DFT-PBEsol gives Ru substituting for Si at the Σ11 (113)[1-10] symmetric tilt grain boundary in fluorite CoSi2 (one solute atom per 0.94 nm²) (remark: not checked against measurements; the solute relaxes over 1 Å off that site) a solute segregation energy to the energetically preferred site from a substitutional site in bulk CoSi2 (negative if bound) of -1.18 eV.